compound, space group, system, method, result
tetragonal Cd₂SiS₄, No. 82, "temperature: 600, bands: hse06, carriers: holes, doping: 19", r2SCAN's bands fitted to HSE06's (with spin-orbit coupling), "band-gap energy of the bands employed, from HSE06 with spin-orbit coupling (SOC) 3.15 eV"
orthorhombic indium(III) molybdate, No. 60, -, r2SCAN+U, total magnetic moment per atom 0.00 Bohr magnetons per atom